At the r²SCAN+rVV10 level, BiSr₆Se₄ (space group Cmcm, no. 63) shows a bismuth electric field gradient (V_zz) of -34.2 ×10²¹ V/m², a η_Q(Bi) of 0.69, a Bi quadrupolar coupling constant C_Q (absolute value) of 349 MHz and a highest ν_NQR(Bi) of 55.8 MHz.